IrPt8Zn2Al in P4/mmm
functional: r2SCAN
volume per atom: 14.7 Å³/atom

AcNi2Sb2(103) in P4/nmm, no. 129, without spin polarization
functional: r2SCAN
E_surf: 0.92 J m⁻²